First-principles data

r2SCAN+rVV10 run on Cs2CaYbP2 (P-4m2) finished: principal component of the electric field gradient at the cesium site = -3.71 ×10²¹ V/m², η of the EFG at Cs = 0.09, unsigned quadrupole coupling constant (QCC) of Cs = 0.307 MHz, maximum cesium nuclear quadrupole resonance (NQR) frequency = 0.066 MHz, principal component of the electric field gradient at the calcium site = 2.73 ×10²¹ V/m², η of the EFG at Ca = 0.00
HSE06 hybrid DFT run on Sr4Nb2O9 (Immm) finished: computed band gap = 4.36 eV
r2SCAN+rVV10 run on C8H18Cu3N12O6S2 (P-1) finished: rigidity modulus = 6.9 GPa, Young's modulus of elasticity = 17.7 GPa, Poisson ratio = 0.29, density ρ = 1.99 g/cm3, bulk modulus under hydrostatic loading = 13.2 GPa, universal anisotropic index = 2.8
r2SCAN + spin-orbit coupling run on C13H11BrF3NO4 (P-1, no. 2) finished: valence-band spin-splitting energy = 0.00 meV, valence-band spin-splitting constant = 0.00 eV Å, spin-splitting energy ΔE (CB) = 0.00 meV, coefficient α of the linear-in-k spin splitting in the conduction band = 0.00 eV Å